bare Cu(111) surface, tetrakis(dimethylamido)hafnium adsorbed on a full inhibitor layer of acetylacetone (enol) (bound by Hacac → C5H7O2* + ½ H2; 2.7 per nm²), less one molecule per cell,, 1.48 nm² surface unit cell / r2SCAN+rVV10 (remark: not checked against measurements; the inhibitors move aside, over an unknown barrier) / E_ads of the molecule (negative = bound) -1.26 eV